{"compound": "CsFe2PuCl8", "space_group": "C2, monoclinic", "method": "r²SCAN+U+rVV10", "shortest Fe–Cl distance [Å]": 2.23, "shortest Pu–Cl distance [Å]": 2.72, "shortest Cs–Cl distance [Å]": 3.49}